Calculated properties

formula & space group & case & functional & remark & result & measured \\
\hline
GaB3P4 & P-43m & - & WC & - & empirically predicted hardness H_V 16.32 GPa; polycrystalline longitudinal elastic wave velocity v_l 9.089 km s⁻¹; transverse acoustic velocity v_T in polycrystalline form 5.612 km s⁻¹; Debye temperature Θ_D from the average sound velocity 770.7 K & - \\
orthorhombic yttrium chromite(100) surface & - & 11.1 Å thick & RPBE & not the ground state & largest atomic spin magnetic moment 2.750 Bohr magnetons & - \\
TaVP2 & Imm2 & - & DFT-PBE & - & lattice parameter a 3.236 Å; lattice parameter b 3.295 Å; unit cell dimension c 11.06 Å; density ρ 8.278 g cm⁻³; average nearest-neighbor distance 2.448 Å; smallest interatomic separation 2.409 Å & - \\
Ga6Te2SSe3 & P321 & - & PBE+D3(BJ) & - & density ρ 5.030 g cm⁻³; average nearest-neighbor distance 2.466 Å; lattice parameter a 6.663 Å; unit cell dimension c 16.18 Å; mean Te–neighbor distance (3 nearest neighbors) 2.652 Å; mean S–neighbor distance (3 nearest neighbors) 2.358 Å & - \\
D019 yttrium trialuminide & - & - & DFT-PBEsol & - & average DOS within approximately ±0.2 eV of the Fermi level 0.342 states/eV per atom & - \\
Ga2TeSe & R3m & - & PBE+D3(BJ) & doubtful: the gap is so narrow that the bands may be inverted & directionally averaged hole effective mass (harmonic mean) 0.128 m_e & - \\
In2Ga2AsSb3 & P1 & neutral Sb vacancy (site 3 of 3), 32-atom cell, from the pure elements & DFT-PBEsol & doubtful & defect formation energy 2.30 eV & - \\
TiNbN2 & P3m1 & - & DFT-PBE & without LO-TO splitting & top zone-centre optical mode 568 1/cm & - \\
2H-WSSe & - & sheet, 2-layer & DFT (LDA) & doubtful & EA 3.59 eV & - \\
B4PN3 & P-43m & - & DFT-PBE & - & bulk modulus K 276 GPa & - \\
cinnabar mercuric telluride(10-10) surface & P3_121 & 10.9 Å thick & SevenNet-l3i5 (machine-learned potential) & - & specific surface energy 0.09 J/m^2 & - \\
RuIr2NiAl4(10-10) surface & R-3m & 6.0 Å thick & DFT-r2SCAN & - & average DOS within approximately ±0.2 eV of the Fermi level 0.411 states/eV per atom & - \\
ordered SnSi1.5Ge0.5N4 & Pm & - & optB86b-vdW & doubtful: it includes the strain energy of another functional's geometry & mixing energy relative to SnGe2N4 and SnSi2N4 in the Pm structure -13.84 meV per atom & - \\
orthorhombic nickel germanide(001) surface & - & 8.8 Å thick & DFT-r2SCAN & - & WF 4.62 eV & - \\
NaAs & P2_12_12_1 & - & DFT-PBEsol & - & formation energy per atom -0.36 eV atom⁻¹ & formation enthalpy = -96.2 kJ/mol (single crystal, 298.15 K) \\
Cu3Sn & P6_3/mmc & substitutional Sb on the Sn site, 1 of 6 replaced & DFT-r2SCAN & doubtful & substitution energy 0.25 eV & - \\
ZrMoN2 & P-6m2 & - & DFT-r2SCAN & - & formation energy per atom -1.04 eV atom⁻¹ & - \\
ordered W0.6Mo0.4 & C2/m & - & DFT-PBE & - & calculated energy band gap 0.00 eV & - \\
PtSnMoSe6 & R3 & sheet, 1 layer & r²SCAN+rVV10 & doubtful & EA 4.93 eV & - \\
yttrium monochloride & - & sheet & DFT-PBE & doubtful & average DOS within approximately ±0.4 eV of the Fermi level 1.084 states/eV per atom & - \\
ferroelectric LN(11-20) surface & - & 5.1 Å thick & HSE06@PBE & - & calculated energy band gap 5.50 eV & bulk LiNbO3 (R3c): optical gap = 3.78 eV (single crystal, indirect, non-reduced crystal, optical absorption) \\
TiCoCu2(110) surface & Pmmm & 6.5 Å thick & revPBE & doubtful: it includes the strain energy of another functional's geometry & specific surface energy 1.73 J/m^2 & - \\
hexagonal La2O3 & P-3m1 & (0001) surface, 18.1 Å film & DFT-PBEsol & - & specific surface energy 0.77 J/m^2 & - \\
Co3Ni3Sn4Te3S & Cm & - & DFT-PBEsol & - & mean S–neighbor distance (3 nearest neighbors) 2.155 Å; mean Te–neighbor distance (3 nearest neighbors) 2.466 Å & - \\
molybdenum diselenide & - & substitutional As on the Se site in a sheet, 1 of 24 replaced & BLYP & doubtful & WF 5.21 eV & - \\
ordered Zr0.5Ti0.5SSe & P3m1 & neutral S vacancy (next to 3 Zr), -3% biaxial (0001) strain, 24-atom supercell, elemental reference states & SevenNet-l3i5+D3(BJ) (machine-learned potential) & - & defect formation energy 3.09 eV & - \\
ScGa2AlO6 & R3 & - & DFT-PBE & - & formation energy per atom -2.49 eV atom⁻¹ & - \\
Cd3Hg3SeS2Te3 & Cm & - & DFT-PBEsol & - & average volume per atom 30.1 Å³/atom & - \\
TiMoSe4 & P-6m2 & substitutional Ta on the Mo site, 1 of 4 replaced & r²SCAN+D3(BJ) & - & lattice parameter a 3.413 Å; unit cell dimension c 12.76 Å; average nearest-neighbor distance at the 6-coordinate dopant site 2.574 Å; relative change in volume per atom 1.016 % & - \\
Al4PAs2Sb & Pmm2 & neutral P-on-Al antisite (next to 2 As, 1 P and 1 Sb), 32-atom cell & DFT-PBEsol & - & calculated E_gap (HOMO-LUMO) 0.101 eV & - \\
AlBAsSb & R3m & (11-20) surface, 3.9 Å film & DFT-HSE06 & - & EA 3.75 eV & - \\
ZrSnS4 & P2/m & sheet, 2-layer & DFT-HSE06 & - & EA 6.12 eV & - \\